amorphous Ga-Zn oxide (Ga:Zn = 5:1), Ga atom (neighbours O at 1.82, 1.88 and 1.90 Å; H at 1.55 Å; nearest metal Ga at 2.96 Å; 1.55 Å from the defect) at an O vacancy holding one H (charge 0; as H on metal; the missing O was bonded to 3 Ga; nearest metals Ga at 1.7 Å, Ga at 1.8 Å, Ga at 2.0 Å, Ga at 3.2 Å and Ga at 3.5 Å); r2SCAN (remark: a learned potential made the glass; this form is never the stable one in HSE06); s-channel spin population in the atom's projector augmented-wave sphere 0.006 electrons; atomic p spin population (PAW sphere) 0.014 electrons; net spin of d character in the atom's projector augmented-wave sphere 0.008 electrons
amorphous In-Zn-O with In:Zn = 1:3, O atom (neighbours Zn at 1.97 Å (which has 4 O), Zn at 2.05 Å (4 O), In at 2.15 Å (4 O), In at 2.21 Å (6 O); 3.51 Å from the defect) at an O vacancy (charge +1; the missing O was bonded to 1 In and 3 Zn; nearest metals In at 1.9 Å, Zn at 2.0 Å, Zn at 2.1 Å, Zn at 2.3 Å and Zn at 3.4 Å); HSE06 on r2SCAN geometries (remark: a learned potential made the glass; it may ionize in a larger cell; this form is never the stable one in HSE06); s-channel spin population in the atom's projector augmented-wave sphere 0.004 electrons; atomic p spin population (PAW sphere) 0.034 electrons
InGaZnO4 with an amorphous structure, Zn atom (neighbours O at 1.92, 1.92, 2.09 and 2.32 Å; nearest metal Zn at 2.83 Å; 2.21 Å from the defect) at an O vacancy (charge +1; the missing O was bonded to 1 In, 1 Ga and 2 Zn; nearest metals Ga at 1.9 Å, Zn at 2.2 Å, Zn at 2.3 Å, In at 2.4 Å and Zn at 3.3 Å); r2SCAN (remark: a learned potential made the glass; it may ionize in a larger cell; this form is never the stable one in HSE06); s-channel spin population in the atom's projector augmented-wave sphere 0.007 electrons; atomic p spin population (PAW sphere) 0.012 electrons; net spin of d character in the atom's projector augmented-wave sphere 0.014 electrons
amorphous Ga-Zn-O with Ga:Zn = 1:1, Ga atom (neighbours O at 1.83, 1.87, 1.89 and 1.91 Å; nearest metal Ga at 3.08 Å; 4.4 Å from the defect) at an O vacancy holding one H (charge 0; as H on metal; the missing O was bonded to 1 Ga and 3 Zn; nearest metals Zn at 1.7 Å, Zn at 2.0 Å, Ga at 2.2 Å, Zn at 2.7 Å and Ga at 3.3 Å); r2SCAN (remark: a learned potential made the glass; this form is never the stable one in HSE06); s-channel spin population in the atom's projector augmented-wave sphere 0.002 electrons; atomic p spin population (PAW sphere) 0.001 electrons; net spin of d character in the atom's projector augmented-wave sphere 0.000 electrons
non-crystalline In–Ga–Zn oxide with [In]:[Ga]:[Zn] = 2:1:2, Zn atom (neighbours O at 1.93, 1.96 and 2.01 Å; nearest metal Zn at 2.81 Å; 1.47 Å from the defect) with the most spin in its sphere at an O vacancy (charge +1; the missing O was bonded to 1 In and 3 Zn; nearest metals Zn at 1.5 Å, Zn at 2.1 Å, In at 2.5 Å, Zn at 3.5 Å and Ga at 3.6 Å); r2SCAN (remark: a learned potential made the glass; it may ionize in a larger cell; this form is never the stable one in HSE06); s-channel spin population in the atom's projector augmented-wave sphere 0.085 electrons; atomic p spin population (PAW sphere) 0.069 electrons; net spin of d character in the atom's projector augmented-wave sphere -0.010 electrons
amorphous In-Ga oxide (In:Ga = 1:1), Ga atom (neighbours O at 1.83, 1.84 and 1.87 Å; H at 1.98 Å; nearest metal Ga at 2.92 Å; 1.98 Å from the defect) with the most spin in its sphere at an O vacancy holding two H (charge +1; as H2; the missing O was bonded to 3 Ga; nearest metals Ga at 1.8 Å, Ga at 2.2 Å, Ga at 2.3 Å, Ga at 3.3 Å and In at 3.4 Å); LAK on r2SCAN geometries (remark: a learned potential made the glass; it may ionize in a larger cell; this form is never the stable one in HSE06); s-channel spin population in the atom's projector augmented-wave sphere 0.067 electrons; atomic p spin population (PAW sphere) 0.076 electrons; net spin of d character in the atom's projector augmented-wave sphere 0.009 electrons
non-crystalline In–Ga–Zn oxide with [In]:[Ga]:[Zn] = 1:3:2, Ga atom (neighbours O at 1.85, 1.89 and 1.92 Å; nearest metal Ga at 2.85 Å; 1.82 Å from the defect) with the most spin in its sphere at an O vacancy holding one H (charge 0; as H on metal; the missing O was bonded to 2 Ga and 1 Zn; nearest metals Ga at 1.7 Å, Ga at 1.8 Å, Zn at 2.0 Å, Ga at 3.5 Å and Zn at 3.6 Å); LAK on r2SCAN geometries (remark: a learned potential made the glass; this form is never the stable one in HSE06); s-channel spin population in the atom's projector augmented-wave sphere 0.154 electrons; atomic p spin population (PAW sphere) 0.132 electrons; net spin of d character in the atom's projector augmented-wave sphere -0.002 electrons
non-crystalline In–Ga–Zn oxide with [In]:[Ga]:[Zn] = 1:4:1, O atom (neighbours Ga at 1.87 Å (which has 4 O), Ga at 1.89 Å (3 O), Ga at 2.00 Å (4 O); 2.84 Å from the defect) at an O vacancy (charge +1; the missing O was bonded to 3 Ga; nearest metals Ga at 1.7 Å, Ga at 1.9 Å, Ga at 2.6 Å, Zn at 3.4 Å and Ga at 3.4 Å); LAK on r2SCAN geometries (remark: a learned potential made the glass; this form is never the stable one in HSE06); s-channel spin population in the atom's projector augmented-wave sphere 0.007 electrons; atomic p spin population (PAW sphere) 0.091 electrons
amorphous In-Zn-O with In:Zn = 1:1, Zn atom (neighbours O at 1.97, 1.97, 2.03 and 2.09 Å; H at 1.82 Å; nearest metal In at 2.90 Å; 1.82 Å from the defect) at interstitial H (charge 0; as H on metal; nearest metals Zn at 1.8 Å, Zn at 1.8 Å, Zn at 2.9 Å, Zn at 3.1 Å and In at 3.6 Å); r2SCAN (remark: a learned potential made the glass; this form is never the stable one in HSE06); s-channel spin population in the atom's projector augmented-wave sphere -0.010 electrons; atomic p spin population (PAW sphere) -0.005 electrons; net spin of d character in the atom's projector augmented-wave sphere 0.060 electrons
non-crystalline In–Ga–Zn oxide with [In]:[Ga]:[Zn] = 1:3:6, O atom (neighbours Ga at 1.87 Å (which has 5 O), Zn at 1.94 Å (4 O), Zn at 2.02 Å (5 O), Zn at 2.33 Å (5 O); 2.52 Å from the defect) at interstitial H (charge 0; as H on metal; nearest metals Zn at 1.8 Å, Zn at 1.8 Å, Zn at 2.1 Å, Zn at 2.4 Å and Ga at 3.0 Å); r2SCAN (remark: a learned potential made the glass; the structure isn't a minimum in HSE06; this form is never the stable one in HSE06); s-channel spin population in the atom's projector augmented-wave sphere 0.002 electrons; atomic p spin population (PAW sphere) 0.085 electrons
amorphous In-Zn-O with In:Zn = 5:1, In atom (neighbours O at 2.05, 2.09, 2.15, 2.22 and 2.23 Å; nearest metal In at 3.13 Å; 3.96 Å from the defect) at an O vacancy (charge +1; the missing O was bonded to 2 In and 1 Zn; nearest metals In at 1.6 Å, Zn at 2.1 Å, In at 2.5 Å, In at 2.6 Å and Zn at 2.7 Å); r2SCAN (remark: a learned potential made the glass; it may ionize in a larger cell; this form is never the stable one in HSE06); s-channel spin population in the atom's projector augmented-wave sphere 0.003 electrons; atomic p spin population (PAW sphere) 0.002 electrons; net spin of d character in the atom's projector augmented-wave sphere 0.001 electrons
Ga2O3 with an amorphous structure, Ga atom (neighbours O at 1.88, 1.91, 1.93 and 2.09 Å; H at 1.69 Å; nearest metal Ga at 2.84 Å; 1.69 Å from the defect) at an O vacancy holding one H (charge 0; as H on metal; the missing O was bonded to 3 Ga; nearest metals Ga at 1.6 Å, Ga at 1.8 Å, Ga at 2.0 Å, Ga at 3.2 Å and Ga at 3.4 Å); HSE06 on r2SCAN geometries (remark: a learned potential made the glass; this form is never the stable one in HSE06); s-channel spin population in the atom's projector augmented-wave sphere 0.052 electrons; atomic p spin population (PAW sphere) 0.052 electrons; net spin of d character in the atom's projector augmented-wave sphere 0.011 electrons
amorphous In-Ga-Zn oxide (In:Ga:Zn = 1:2:1), In atom (neighbours O at 2.09, 2.14, 2.17, 2.21 and 2.27 Å; nearest metal Ga at 2.97 Å; 2.28 Å from the defect) with the most spin in its sphere at an O vacancy (charge +1; the missing O was bonded to 2 In, 1 Ga and 1 Zn; nearest metals Zn at 2.1 Å, In at 2.2 Å, In at 2.3 Å, Ga at 2.5 Å and In at 3.3 Å); r2SCAN (remark: a learned potential made the glass; this form is never the stable one in HSE06); s-channel spin population in the atom's projector augmented-wave sphere 0.048 electrons; atomic p spin population (PAW sphere) 0.047 electrons; net spin of d character in the atom's projector augmented-wave sphere 0.014 electrons
amorphous In-Ga-O with In:Ga = 2:1, In atom (neighbours O at 2.09, 2.09, 2.13, 2.20, 2.37 and 2.38 Å; nearest metal Ga at 3.25 Å; 2.84 Å from the defect) at interstitial H (charge 0; as H on metal; nearest metals In at 2.1 Å, Ga at 2.7 Å, In at 2.8 Å, In at 3.2 Å and Ga at 3.2 Å); r2SCAN (remark: a learned potential made the glass; the structure isn't a minimum in HSE06; this form is never the stable one in HSE06); s-channel spin population in the atom's projector augmented-wave sphere -0.002 electrons; atomic p spin population (PAW sphere) 0.000 electrons; net spin of d character in the atom's projector augmented-wave sphere 0.002 electrons
amorphous Ga-Zn-O with Ga:Zn = 1:2, O atom (neighbours Ga at 1.87 Å (which has 4 O), Ga at 1.89 Å (4 O), Zn at 2.01 Å (3 O); 2.61 Å from the defect) at an O vacancy (charge +1; the missing O was bonded to 4 Zn; nearest metals Zn at 1.8 Å, Zn at 2.4 Å, Zn at 2.5 Å, Zn at 2.5 Å and Ga at 3.2 Å); r2SCAN (remark: a learned potential made the glass; this form is never the stable one in HSE06); s-channel spin population in the atom's projector augmented-wave sphere 0.009 electrons; atomic p spin population (PAW sphere) 0.037 electrons
amorphous In-Ga-O with In:Ga = 3:1, In atom (neighbours O at 2.13, 2.15, 2.16, 2.16, 2.17 and 2.60 Å; nearest metal Ga at 2.97 Å; 4.24 Å from the defect) at an O vacancy (charge +1; the missing O was bonded to 2 In and 1 Ga; nearest metals Ga at 1.8 Å, In at 2.1 Å, In at 2.7 Å, In at 2.9 Å and In at 3.7 Å); HSE06 on r2SCAN geometries (remark: a learned potential made the glass; this form is never the stable one in HSE06); s-channel spin population in the atom's projector augmented-wave sphere 0.002 electrons; atomic p spin population (PAW sphere) 0.000 electrons; net spin of d character in the atom's projector augmented-wave sphere 0.001 electrons
amorphous In-Zn-O with In:Zn = 1:2, In atom (neighbours O at 2.06, 2.08, 2.14, 2.19 and 2.20 Å; nearest metal In at 3.19 Å; 2.48 Å from the defect) at interstitial H (charge 0; as H on metal; nearest metals Zn at 1.7 Å, In at 2.1 Å, In at 2.5 Å, Zn at 2.9 Å and Zn at 3.0 Å); r2SCAN (remark: a learned potential made the glass; the structure isn't a minimum in HSE06; this form is never the stable one in HSE06); s-channel spin population in the atom's projector augmented-wave sphere -0.002 electrons; atomic p spin population (PAW sphere) -0.002 electrons; net spin of d character in the atom's projector augmented-wave sphere 0.001 electrons
non-crystalline In–Ga–Zn oxide with [In]:[Ga]:[Zn] = 1:1:2, O atom (neighbours Ga at 1.83 Å (which has 3 O), Zn at 2.01 Å (4 O), In at 2.23 Å (6 O), Zn at 2.50 Å (5 O); 2.92 Å from the defect) at an O vacancy (charge +1; the missing O was bonded to 1 Ga and 2 Zn; nearest metals Ga at 1.9 Å, Zn at 2.1 Å, Zn at 2.5 Å, Zn at 3.2 Å and Ga at 3.3 Å); HSE06 on r2SCAN geometries (remark: a learned potential made the glass; this form is never the stable one in HSE06); s-channel spin population in the atom's projector augmented-wave sphere 0.005 electrons; atomic p spin population (PAW sphere) 0.047 electrons
non-crystalline In–Ga–Zn oxide with [In]:[Ga]:[Zn] = 3:1:2, O atom (neighbours Ga at 1.85 Å (which has 3 O), Zn at 1.99 Å (4 O), In at 2.22 Å (6 O); 2.9 Å from the defect) at an O vacancy holding one H (charge 0; as H on metal; the missing O was bonded to 3 In and 1 Ga; nearest metals Zn at 1.7 Å, Ga at 1.8 Å, In at 2.5 Å, Zn at 2.9 Å and Zn at 3.5 Å); HSE06 on r2SCAN geometries (remark: a learned potential made the glass; this form is never the stable one in HSE06); s-channel spin population in the atom's projector augmented-wave sphere 0.006 electrons; atomic p spin population (PAW sphere) 0.052 electrons
amorphous Ga-Zn-O with Ga:Zn = 1:5, O atom (neighbours Zn at 1.83 Å (which has 3 O), Zn at 1.93 Å (4 O), Zn at 1.94 Å (4 O); 3.13 Å from the defect) at an O vacancy (charge +1; the missing O was bonded to 1 Ga and 3 Zn; nearest metals Ga at 1.7 Å, Zn at 1.9 Å, Zn at 2.5 Å, Zn at 2.7 Å and Ga at 3.2 Å); HSE06 on r2SCAN geometries (remark: a learned potential made the glass; this form is never the stable one in HSE06); s-channel spin population in the atom's projector augmented-wave sphere 0.006 electrons; atomic p spin population (PAW sphere) 0.070 electrons
amorphous In-Zn-O with In:Zn = 1:5, In atom (neighbours O at 2.07, 2.08, 2.12, 2.20 and 2.21 Å; nearest metal Zn at 2.89 Å; 4.27 Å from the defect) at interstitial H (charge 0; as H on metal; nearest metals Zn at 1.7 Å, Zn at 1.7 Å, In at 2.8 Å, Zn at 3.0 Å and In at 3.0 Å); HSE06 on r2SCAN geometries (remark: a learned potential made the glass; the structure isn't a minimum in HSE06; this form is never the stable one in HSE06); s-channel spin population in the atom's projector augmented-wave sphere -0.002 electrons; atomic p spin population (PAW sphere) 0.001 electrons; net spin of d character in the atom's projector augmented-wave sphere 0.002 electrons
amorphous In-Ga-Zn oxide (In:Ga:Zn = 3:2:1), O atom (neighbours Ga at 1.83 Å (which has 3 O), Ga at 2.10 Å (6 O), In at 2.17 Å (4 O), In at 2.36 Å (6 O); 3.2 Å from the defect) at an O vacancy (charge +1; the missing O was bonded to 1 In, 2 Ga and 1 Zn; nearest metals In at 2.0 Å, Ga at 2.0 Å, Zn at 2.5 Å, Ga at 2.5 Å and Ga at 3.5 Å); HSE06 on r2SCAN geometries (remark: a learned potential made the glass; this form is never the stable one in HSE06); s-channel spin population in the atom's projector augmented-wave sphere 0.004 electrons; atomic p spin population (PAW sphere) 0.060 electrons
non-crystalline In–Ga–Zn oxide with [In]:[Ga]:[Zn] = 3:1:1, H atom (neighbours In at 1.84 Å (which has 5 O), In at 1.96 Å (4 O); nearest O at 2.79 and 2.80 Å) at an O vacancy holding one H (charge 0; as H on metal; the missing O was bonded to 3 In; nearest metals In at 2.0 Å, In at 2.1 Å, In at 2.1 Å, Ga at 3.5 Å and In at 3.8 Å); r2SCAN (remark: a learned potential made the glass; it may ionize in a larger cell; this form is never the stable one in HSE06); s-channel spin population in the atom's projector augmented-wave sphere 0.025 electrons
amorphous In-Zn-O with In:Zn = 2:1, O atom (neighbours Zn at 2.10 Å (which has 4 O), In at 2.10 Å (5 O), In at 2.15 Å (5 O); 3.13 Å from the defect) at an O vacancy (charge +1; the missing O was bonded to 4 In; nearest metals In at 1.7 Å, In at 2.4 Å, In at 2.5 Å, In at 2.8 Å and Zn at 3.6 Å); LAK on r2SCAN geometries (remark: a learned potential made the glass; it may ionize in a larger cell; this form is never the stable one in HSE06); s-channel spin population in the atom's projector augmented-wave sphere 0.007 electrons; atomic p spin population (PAW sphere) 0.069 electrons